According to DD-RSH-CAM, Y on Zr's site in ZrO2 in Pca21 (remark: this method missed its lab check) has a highest stable charge of 1 e and a lowest stable charge of -1 e.
According to r2SCAN meta-GGA, a Zn atom (bonded to 4 O; 2.70 Å from the defect) at interstitial H (charge +1; as a hydroxyl; nearest metals Zn at 2.5 Å, Zn at 2.5 Å, Zn at 2.6 Å, Zn at 2.7 Å and Zn at 2.8 Å) in amorphous In-Zn oxide (In:Zn = 1:5) (remark: not checked against measurements; a learned potential made the glass; includes a lasting rearrangement of the glass; without the cell's charged background, about 0.2 eV higher per unit of positive charge; with the core hole its sign may differ) has an initial-state Zn 1s binding-energy shift (relative to its element's mean in the defect-free film) of 0.72 eV and an initial-state Zn 1s binding-energy shift (relative to the same atom without the defect) of 0.18 eV.
According to harmonic transition-state theory on r²SCAN+rVV10//rev-vdW-DF2, the reaction Ru(C2H5)Cp(CO)2* → Ru(C2H4)Cp(CO)2* + H* on Ru(0001) precovered with 5.0 C2H5 per nm² (A = 1.59 nm²) (remark: the same calculation in rev-vdW-DF2 missed its lab check on clean surfaces' barriers; the layer rearranges into a higher form than its reference, and a lower one may exist; the search may have missed a lower arrangement of the layer; may be too fast, as any rise to the separated fragments isn't counted) has a log10 of the forward rate constant in s⁻¹ (200 °C) of 3.0, a log10 of the forward rate constant in s⁻¹ (300 °C) of 4.8, a log10 of the forward rate constant in s⁻¹ (400 °C) of 6.1 and a log10 of the reaction probability per collision from the gas (300 °C, if the layer doesn't block it) of -2.5.
According to ωB97M-V//r²SCAN+rVV10, the reaction HfBr* + 3 F* → Hf vacancy + HfF3Br(g) at a top Hf atom (originally bonded to 5 F and 1 O) on amorphous-phase HfO$_2$, θ(F) = 6.7 nm⁻² (cell area 1.19 nm²) (remark: not checked against measurements; one patch of a glass that a learned potential made; the surface is metastable, as it has a lower form) has a desorption energy of the etch product of 4.56 eV.
According to PBEsol + Boltzmann transport with a constant mean free path, hexagonal LiCaPb in P$\bar{6}$m2, no. 187 (r2SCAN-optimized geometry) (remark: the same calculation in r2SCAN missed its lab check) has an ordinary weak-field Hall coefficient at 295 K (negative if electron-like) (field along a) of 14.4 ×10⁻¹⁰ m³/C, an ordinary weak-field Hall coefficient at 295 K (negative if electron-like) (field along c) of 15.9 ×10⁻¹⁰ m³/C and an ordinary weak-field Hall coefficient at 295 K (negative if electron-like) (averaged over directions) of 14.9 ×10⁻¹⁰ m³/C.
At the PBE0-D3(BJ) level, the gas-phase reaction TeH(NEt2) → TeH(NHEt) + C2H4 (remark: not checked against measurements) shows a reaction enthalpy at 298 K of 90.2 kJ/mol and a reaction entropy at 298 K and 1 bar of 166 J/(mol K).
According to r²SCAN+rVV10, a freestanding ZnO thin film with (0001) orientation and 10 cation layers derived from the wurtzite structure (P63mc) (nothing adsorbed on either face) (remark: not checked against measurements; the relaxation didn't fully converge) has a polar displacement in the film's middle as a share of the bulk's (along the bulk's direction) of 89 %, a polar displacement of the cations relative to the anions in the film's middle (in-plane magnitude) of 0.000 Å and a polar displacement of the cations relative to the anions in the film's middle (toward the positive face) of 0.554 Å.
At the scalar-relativistic r²SCAN level, an isolated neutral Na–I atom pair (lowest state found, a positive value means I is the positive end of the dipole) shows a dipole moment (1.1 Å apart) of -1.62 D, a dipole moment (1.2 Å apart) of -2.12 D, a dipole moment (1.3 Å apart) of -2.70 D, a dipole moment (1.4 Å apart) of -3.40 D, a dipole moment (1.5 Å apart) of -4.16 D and a dipole moment (1.6 Å apart) of -4.88 D.
At the HSE06 on r²SCAN geometries level, an O atom (of a hydroxyl; neighbours Ga at 2.00 Å (which has 3 O), Ga at 2.03 Å (5 O); H at 0.967 Å; 0.97 Å from the defect) at interstitial H (charge -1; as a hydroxyl; nearest metals Ga at 2.5 Å, Ga at 2.5 Å, Zn at 2.6 Å, Zn at 2.7 Å and Ga at 3.1 Å) in amorphous Ga-Zn oxide (Ga:Zn = 2:1) (remark: such values missed their lab check; a learned potential made the glass; metals trap two of the electrons, and in HSE06 such forms are almost never as stable as charge +1; includes a lasting rearrangement of the glass; the sign means little, as η is near 1) shows a quadrupole coupling C_Q of ¹⁷O of -6.37 MHz and a field-gradient asymmetry η of 0.94.
According to r2SCAN meta-GGA, Mo replacing Si at the coincidence heterointerface of the tetragonal polymorph of MoSi$_2$, (110) face, and the N-terminated (0001) face of WC-prototype TaN (substituting for Si on the interface plane, one antisite atom per 0.71 nm², matched at 4:9 surface cells, rotated by 0.1°, TaN strained by 2.8% and 2.5%) (remark: not checked against measurements; an idealized interface, with no sites tried inside the TaN; the antisite atom relaxes over 1 Å off that site) has a segregation energy from a substitutional site in bulk MoSi2 (negative if bound) of -3.18 eV.
At the rev-vdW-DF2 level, an ordered monolayer of the aminosilane C14H16F17NSi (O-H* + R-SiMe2(NMe2) → O-SiMe2R* + HNMe2, R = 1H,1H,2H,2H-perfluorodecyl) on SiO$_2$(101) (α-cristobalite, 4.9 single Si-OH/nm²) (molecules packed at 2.45 per nm², 2 to a cell) (remark: this kind of calculation missed its lab check) shows a monolayer thickness (from the uncoated surface's top atom to the molecules', not counting H) of 11.3 Å.
At the transition-state theory on rev-vdW-DF2//r²SCAN+rVV10 level, the reaction Hf(NMe2)4 → C8H23HfN4* + H* (by C-H scission; Hf(NMe2)4 = tetrakis(dimethylamido)hafnium) at a full inhibitor layer of (dimethylamino)trimethylsilane (bound by SiMe3(NMe2) → SiC5H14N* + ½ H2; 1.8 per nm²), less one molecule per cell, on bare Pt(111) (1.67 nm² cell, gas at 10 Pa) (remark: not checked against measurements; assumes that the H is carried off; with estimated vibrations) shows a log10 of the net rate per site in s⁻¹, ignoring competing reactions (150 °C) of 4.0, a log10 of the net rate per site in s⁻¹, ignoring competing reactions (250 °C) of 4.1 and a log10 of the net rate per site in s⁻¹, ignoring competing reactions (350 °C) of 4.0.
At the one-shot HSE06 on r²SCAN+rVV10 orbitals and geometries level, an isolated TiO$_2$(112) slab of 6 cation layers cleaved from bulk anatase (I41/amd) (adsorbate: O as peroxide, atoms added per face per cell: 1, cell area: 29 Å²) (remark: this method missed its lab check; the k-mesh can miss a band edge) shows an ionisation energy (from the bulk band edge, mean of both faces) of 8.96 eV.
According to LDA on r²SCAN+rVV10 geometries, a freestanding GaN thin film with (11$\bar{2}$0) orientation and 8 cation layers derived from the wurtzite structure (P63mc) (nothing adsorbed on either face) (remark: not checked against measurements) has a surface energy (mean of both faces) of 2.04 J/m2, an energy relative to the bulk wurtzite (P63mc) phase of 455.8 meV per cation and a magnitude of the difference between its faces' vacuum levels of 0.00 eV.
At the r²SCAN ΔSCF on r²SCAN+rVV10 geometries level, a C atom (bonded to 3 H and N; one of 3 alike) of intact adsorbed NMe3 on clean C54 TiSi$_2$(001) surface (adsorbed at an areal density of 0.64/nm²) (remark: not checked against measurements; the thin slab distorts; the surface is metastable, as it has a lower form) shows a core-level C 1s binding-energy shift (relative to C bonded to 3 H and N in gaseous NMe3, after adding the adsorbate-free surface's work function) of -1.19 eV, an initial-state part of the C 1s shift (relative to C bonded to 3 H and N in gaseous NMe3, after adding the adsorbate-free surface's work function) of 0.96 eV and a final-state (screening) part of the C 1s shift (relative to C bonded to 3 H and N in gaseous NMe3, after adding the adsorbate-free surface's work function) of -2.15 eV.
At the r²SCAN on r²SCAN+rVV10 geometries level, a surface Al atom (bonded to 6 Ni and 4 Al, and to O of the adsorbate; 0.1 Å above the adsorbate-free surface's top heavy atom; one of 2 alike) beside intact adsorbed Cr(CO)6 on clean NiAl(110) (adsorbed at an areal density of 1.08/nm²) (remark: at best metastable, as a reacted form is lower) shows a Bader charge of Al (ground state) of 1.82 e and a Bader charge of Al (with the core hole, counting its charge) of 0.47 e.
At the r²SCAN + Boltzmann transport with electron-phonon scattering level, orthorhombic RhSi (rhodium silicide) in Pnma, no. 62 (lattice constants ordered as b < a < c) (remark: this method missed its lab check) shows a phonon-limited resistivity at 295 K (along a) of 245 μΩ cm, a phonon-limited resistivity at 295 K (along b) of 24.2 μΩ cm, a phonon-limited resistivity at 295 K (along c) of 65.6 μΩ cm, a phonon-limited resistivity at 295 K (from the conductivity's mean over directions) of 49.4 μΩ cm and an electron mean free path at 295 K, as ρλ over the phonon-limited resistivity of 5.21 nm.
According to PBEsol ΔSCF on r²SCAN+rVV10 geometries, an F atom (bonded to N of the surface; accepting an H bond from O) of reacted F2 (split into HF (with H from the slab, with no bond to the surface) and F (on N)) on OH- and NH-covered beta-phase Si$_3$N$_4$(0001) (6.0 and 6.0 per nm², respectively) (adsorbed at an areal density of 0.67/nm²) (remark: not checked against measurements; the surface is metastable, as it has a lower form; other products may be lower; less sure, as electrons probably drifted into a level that the hole pulls down) has a core-level F 1s binding-energy shift (relative to F bonded to F in gaseous F2) of -5.03 eV.
According to r2SCAN meta-GGA, Cl on O's site in amorphous In-Ga oxide (In:Ga = 2:1) (at an O site originally bonded to In at 2.16 Å, In at 2.17 Å, In at 2.25 Å, In at 2.30 Å, Fermi level at the conduction band minimum, against ½Cl2 and ½O2) (remark: a learned potential made the glass; not checked against measurements; one site in one model; may include the glass's own relaxation; in a larger cell the conduction band may take its electrons) has a formation energy (charge -1) of 4.41 eV.
According to r²SCAN+rVV10, Sr-site-substituted SrTiO$_3$ in the perovskite structure (1 Ca per 8 f.u.) (stress-free P1 structure) (remark: not checked against measurements) has a mean bond length of Sr of 2.718 Å, a shortest bond of Sr of 2.563 Å, an effective coordination number of Sr of 11.1, a largest displacement of Sr from its ideal site of 0.06 Å, a mean bond length of Ca of 2.660 Å and a shortest bond of Ca of 2.470 Å.
According to r²SCAN-D4/SMD//B3LYP-D4, HF$_2$⁻ attack on an In(OH)$_2$(H$_2$O)-AsH$_2$ cluster representing InAs with In–As bond rupture in aqueous medium (3 extra explicit H2O, [etchant] = 1 M, incoming ligand coordinates to the metal first) (remark: this method missed its lab check; the metal has fewer neighbors than in many solids, so may react far more easily than its film; the metal may hold too few waters; ωB97M-V's barriers on metals are below measured ones) has a Gibbs energy barrier at 25 °C (largest rise from the reactants or any minimum reached first, even off the path) of 90.0 kJ/mol and a log10 of the Eyring rate per bond in s⁻¹ (25 °C, 1 mol/L of etchant) of -3.0.
At the r²SCAN+rVV10 level, the reaction MoOCl4* + H2 → MoHOCl3* + HCl on amorphous Al2O3 with 7.2 OH per nm², carrying the product of MoCl5 → MoCl4* + Cl* (with one of the surface's O pulled off it and onto the Mo in the product's settled form, so that the unit has no bond to the surface) (supercell area of 1.11 nm²) (remark: one patch of a glass that a learned potential made; the precursor's own reaction is doubtful; the slab has a lower form) shows a Bader charge of the reacting Mo atom at the transition state of 2.16 e and a Bader charge of the reacting Cl atom at the transition state of -0.65 e.
According to LAK on r²SCAN geometries, an O atom (bonded to 1 In, 1 Ga and 2 Zn; 3.62 Å from the defect) at an O vacancy holding one H (charge -1; as H on metal; the missing O was bonded to 1 In, 1 Ga and 2 Zn; nearest metals Ga at 1.7 Å, Zn at 2.0 Å, Zn at 2.4 Å, In at 3.1 Å and Ga at 3.2 Å) in amorphous InGaZnO$_4$ (remark: such values missed their lab check; a learned potential made the glass; it may ionize in a larger cell; metals trap two of the electrons, and in HSE06 such forms are almost never as stable as charge +1) has a quadrupole coupling C_Q of ¹⁷O of 2.69 MHz.
At the DFT-LDA level, a 4-layer stack of BN in Ab Ba Ac Ca stacking (sites lettered from the bottom, anions in capitals) (remark: not checked against measurements; the LDA lacks long-range dispersion) shows an interlayer binding energy (per interface) of 10.11 meV/Å².
At the DD-PBE0 on HSE06 geometries level, F at the O position (F$_{O}$) in monoclinic ordered Hf$_{0.5}$Zr$_{0.5}$O$_2$ in Pc, no. 7 (polar orthorhombic phase, Hf and Zr in alternate (001) planes, charge 0, spin 1/2, on the O site with 1 Hf and 2 Zr at a mean 2.11 Å, about C1 symmetry, nucleus: Zr with 6 O at 2.11 to 2.39 Å and 1 F at 2.20 Å, with the most spin) (remark: hardly checked against measurements for such a metal; much of the isotropic part may be the PAW potential's error; the isotropic part is numerically unsure by about 3 MHz; the orbital term is left out, and may be large; the isotropic part lacks core polarization) shows an isotropic ⁹¹Zr hyperfine coupling a of 90.6 MHz.
According to PBE0-D3(BJ), the gas-phase reaction Rh(C5Me5)(chd) → Rh(chd) + C5Me5 (chd: 1,3-cyclohexadiene) (remark: not checked against measurements; a structure keeps a stray imaginary mode) has a bond dissociation enthalpy at 298 K of 426.7 kJ/mol and a reaction entropy at 298 K and 1 bar of 234 J/(mol K).
According to PBEsol ΔSCF on HSE06 geometries, an O atom (bonded to 1 H at 0.98 Å, 1 Ga at 1.91 Å and 1 Zn at 1.92 Å; bonded to the added H; 1.7 Å into the amorphous InGaZnO4 from the interface) at an O vacancy with added 2 H (charge +4; 1.8 Å into the amorphous InGaZnO4 from the interface) in a stack of a-Al$_2$O$_3$/a-InGaZnO$_4$ stack (remark: atoms' shifts narrowly missed their lab check; one small model of the interface; includes a wider rearrangement of the stack; atoms move off their sites; the passivant doesn't stay bonded at the defect; the defect has rebonded away from its first site) has a core-level O 1s binding-energy shift (relative to the mean line inside the amorphous InGaZnO4 without the defect) of 2.51 eV, an initial-state part of the O 1s shift (relative to the mean line inside the amorphous InGaZnO4 without the defect) of 1.64 eV and a final-state (screening) part of the O 1s shift (relative to the mean line inside the amorphous InGaZnO4 without the defect) of 0.87 eV.
At the DFT (PBEsol) level, Ruddlesden-Popper Sr$_2$TiO$_4$ with 1 La_Sr + 1 Sc_Ti in a supercell of 4 formula units (lowest-energy configuration found, zero stress, space group P1) (remark: not checked against measurements) shows a lowest zone-center optical phonon (28-atom cell, no LO-TO splitting) of 65 cm-1 and a highest zone-center optical phonon (28-atom cell, no LO-TO splitting) of 808 cm-1.
According to r²SCAN ΔSCF on r²SCAN+rVV10 geometries, a C atom (bonded to 3 H and C) of intact adsorbed BuNH2 on Mo(110), with half a layer of O in threefold hollows (2×1) (coverage 0.89 per nm²) (remark: its lab check passed, but had no case like this; the hole is probably overscreened in this small cell) has a core-level C 1s binding energy (from the Fermi level, calibrated to one measured line) of 284.75 eV.
At the PBEsol on r²SCAN geometries level, Mn on Si's site in CoSi2 in Fm-3m shows a magnetic moment of Mn of 1.50 μB.
At the r2SCAN meta-GGA level, a C dangling bond (backed by three Si) near the interface of SiO2 on the polar faces of 4H-SiC (0.8 Å into the 4H-SiC from interface 2, the C face, (000-1), of 4H-SiC against SiO2, total charge +1, reaction: C-H → bare C + H in a nearby bond) (remark: one path at one site in one model; the bonds that change differ from those named; only H's modes are counted; the same calculation in HSE06 missed its lab check) shows a zero-point correction to the forward barrier (with hydrogen) of -0.145 eV, a zero-point correction to the forward barrier (with deuterium) of -0.103 eV, a zero-point correction to the reverse barrier (with hydrogen) of -0.135 eV, a zero-point correction to the reverse barrier (with deuterium) of -0.096 eV, a zero-point correction to the reaction energy (with hydrogen) of -0.010 eV and a zero-point correction to the reaction energy (with deuterium) of -0.007 eV.
At the r2SCAN meta-GGA level, Ti-for-Cu substitution at the Σ5 (310)[001] STGB of θ-CuAl$_2$ (1 solute atom per 0.91 nm²) (remark: not checked against measurements; a lower, rearranged form isn't counted) shows a segregation energy from a substitutional site in bulk CuAl2 (negative if bound) (most stable site) of -0.47 eV.